Calculated properties

Formula, Symmetry, Case, Method, Result
C8H6O4, #2, -, HSE06+D3(BJ), lowest zone-centre optic mode frequency (negative when imaginary) 60.77 1/cm
Fe6AlSi, P4/mmm, -, PBEsol, N(E) within ~0.2 eV of EF 0.632 states/eV per atom; spin polarization near the Fermi level -40.69 %; GH 74.46 GPa; E_VRH 198.4 GPa; elastic constant C11 233.8 GPa; elastic constant C12 180.2 GPa
K2Na2PoSe, #129, -, LDA, θD^el 186.0 K
intermetallic Pd5Ag2Cu2Sn3, #44, uniaxial strain ε = +1.2% along [001], PET-OMat-S (machine-learned potential), E_strain 0.443 meV atom⁻¹; σ_uniaxial (tensile > 0) 0.716 GPa